Simulation summary

r²SCAN+rVV10 predicts that a short-circuited capacitor of tetragonal P4mm PbZr0.5Ti0.5O3(001) with VN(001) electrodes (17 cation planes thick, ending in (Zr,Ti)O2, ordered alloy, rock-salt VN strained to fit the film, abrupt single-domain model, at the interface that the polarization points toward) (remark: not checked against measurements) has a vertical distance between the outermost film cations and the electrode's surface plane of 2.02 Å, a Δz_buckling (first electrode layer) of 0.24 Å, a Bader charge per unit area of the electrode half nearer the interface of 0.28 e/nm², an avg. Bader charge, outermost film O of -1.30 e and a maximum height of the film's O atoms above its outermost cation plane of -0.16 Å. rev-vdW-DF2 predicts that the transition state for diffusion of P into the Rh(111) surface (1.8 P atoms/nm², between its most stable site on the surface and that 2.15 to 4.3 Å deep) (remark: the saddle leads to a state with a displaced host atom) has a maximum host-atom displacement of 1.93 Å and a deformation energy E_def of the host lattice of 4.92 eV. ωB97X-D3(BJ) gives the transition state of the gas-phase protolysis SiBr4 + (CH3)3CNH2 → SiBr3NHC(CH3)3 + HBr (singlet path) a distance between the H and Br atoms of the bond being made of 2.02 Å and a H–Br Mayer bond order (forming bond) of 0.32. r²SCAN predicts that the complex formed by Mg replacing Ti and interstitial H in tetragonal strontium titanate (No. 140) (charge -1, Cs symmetry, atom: the defect's H, with 1 O, 1 Mg and 2 Sr as neighbours) (remark: the perfect host has unstable modes in r2SCAN) has a largest principal self-force constant with all other atoms frozen of 42.3 eV/Å², a middle eigenvalue of the on-site force-constant matrix with all other atoms held fixed of 3.43 eV/Å², a minimum principal value of the onsite force-constant tensor Φii (all other atoms clamped) of 3.26 eV/Å² and a harmonic zero-point energy difference (H minus D) of 93 meV.